First-principles data

Task: estimate the r²SCAN+U result for Ag₃Mo₂F₂₀ [#83].
Answer: calculated band gap 0.61 eV

Task: estimate the r2SCAN result for NiAl3 [Pnma].
Answer: atomic volume 14.3 A^3/atom